[hybrid DFT (HSE06)] CuGaI4 (I-4): calculated smallest direct gap = 2.92 eV, calculated band gap with SOC = 2.50 eV, calculated direct gap Eg,dir with spin-orbit coupling included = 2.63 eV